crystal & space group & case & functional & remark & result \\
\hline
A15 Mo3Ir & - & substitutional Li impurity at the Ir site (Li_Ir), 1 out of 8 & PBEsol & doubtful & energy of substitution 1.49 eV \\
Y2RhNiAl(100) slab & Imm2 & 4.1-Å-thick slab & r²SCAN+rVV10 & - & workfunction 3.32 eV \\
KIO2F2 & Pca21 & Ir substituting for I, 1 in 4 & r²SCAN & - & calculated widest DOS gap near the Fermi level EF 0.740 eV; calculated ε(lowest unoccupied) − ε(highest occupied) 0.261 eV \\
ZrMnPt2 & I4/mmm & - & PET-OMat-S (machine-learned potential) & - & modulus of rigidity (Hill average) 61.91 GPa; polycrystalline Young's modulus (Hill) 160.0 GPa; second-order elastic constant C11 161.4 GPa; second-order elastic constant C12 86.22 GPa; second-order elastic constant C13 115.1 GPa; second-order elastic constant C33 247.0 GPa \\